HSE06 on r²SCAN geometries run on amorphous InGaZnO4, In atom (bonded to 5 O; 3.43 Å from the defect) at interstitial H (charge +1; as a hydroxyl; nearest metals Zn at 2.5 Å, Ga at 2.5 Å, In at 2.6 Å, In at 3.4 Å and In at 3.4 Å) (remark: such values missed their lab check, which had only other elements; a learned potential made the glass) finished: quadrupole coupling C_Q of ¹¹⁵In = 132 MHz